{"compound": "Fe2AlO4 spinel", "space_group": "Fd-3m", "method": "r2SCAN, with a core hole", "mean O 1s core-level binding energy from core-hole calculations [eV]": 529.97, "range of O 1s core-level binding energies across sites [eV]": 0.15}
{"compound": "LiSr3TaO6", "space_group": "R-3c", "system": "element: O", "method": "r2SCAN, with a core hole", "mean O 1s core-level binding energy from core-hole calculations [eV]": 527.66, "range of O 1s core-level binding energies across sites [eV]": 0.00}
{"compound": "Mg₄VO₅", "space_group": "C2/m, No. 12", "system": "element: O", "method": "r2SCAN, with a core hole", "mean O 1s core-level binding energy from core-hole calculations [eV]": 531.59, "range of O 1s core-level binding energies across sites [eV]": 0.03}